Simulation summary

* bare TiN(100) versus amorphous Al2O3 with 7.2 OH per nm², initial uptake of tetrakis(dimethylamido)molybdenum after the inhibitor aniline (100 Pa; a full layer wherever it stays), precursor at 10 Pa: transition-state theory on r²SCAN+rVV10 (no better than guessing on published processes) (remark: this method missed its lab check on sticking probabilities; first steps on ideal surfaces, not a film's selectivity; one patch of a glass that a learned potential made; the limits are for a further step that takes 1 s or no time; the slab has a lower form; this approach missed its lab check on selectivity; uptake on TiN(100) is rough) lower-bound estimate of the decadic logarithm of the uptake-rate ratio of TiN(100) to Al$_2$O$_3$ at 150 °C -54.1, upper end of the estimated range of log10 of the TiN(100)-to-Al$_2$O$_3$ uptake rate ratio at 150 °C -52.7